DFT results

reaction Ru(Cp)* → Ru(cyclo[CCHCHCHCH])* + H* on Ru(10-11) | RPBE//rev-vdW-DF2 (remark: this method puts whole depositions too far uphill) | reaction energy (each species adsorbed separately): 0.53 eV
clean (110) facet of Mo, reaction SiMe2(nBu)(NMe2) → SiMe2(nBu)* + NMe2* (SiMe2(nBu)(NMe2) = butyl(dimethylamino)dimethylsilane), 1.12 nm² cell | rev-vdW-DF2//r²SCAN+rVV10 (remark: not checked against measurements) | reaction energy (from the separated reactants to the adsorbed products, with the surface annealed): -2.07 eV